{"compound": "rhombohedral Y8C3NS4", "space_group": "R-3m", "method": "r²SCAN", "plasma energy [eV]": 3.1, "root mean square Fermi speed [×10⁶ m/s]": 0.71, "coupling weighted logarithmic mean phonon energy [meV]": 30, "coupling weighted root mean square phonon energy [meV]": 37, "lambda times mean square phonon energy [meV²]": 270, "phonon energy below which half of lambda lies [meV]": 32}
{"compound": "tetragonal lutetium indium oxide (Lu5In3O)", "space_group": "I4/mcm", "method": "r²SCAN", "plasma energy [eV]": 1.6, "root mean square Fermi speed [×10⁶ m/s]": 0.38, "coupling weighted logarithmic mean phonon energy [meV]": 12, "coupling weighted root mean square phonon energy [meV]": 18, "lambda times mean square phonon energy [meV²]": 38, "phonon energy below which half of lambda lies [meV]": 12}
{"compound": "WSi", "space_group": "P4/nmm", "method": "r²SCAN", "plasma energy [eV]": 3.4, "root mean square Fermi speed [×10⁶ m/s]": 0.60, "states of both spins at Fermi level [per eV per atom]": 0.17, "electron phonon coupling lambda": 0.16, "transport electron phonon coupling": 0.16, "phonon energy below which half of the transport coupling lies [meV]": 21}
{"compound": "orthorhombic Ti2GeSi3", "space_group": "C222_1", "method": "r²SCAN", "plasma energy (a) [eV]": 5.3, "plasma energy (b) [eV]": 5.2, "plasma energy (c) [eV]": 4.9}